First-principles data

CaAs2P(1-10) surface (P-1) was studied in r²SCAN, where its E_surf equals 0.57 J/m^2. Within r²SCAN, the (101) surface of CsTaWO6 (Imma) is found to have an E_surf of 0.95 J/m^2.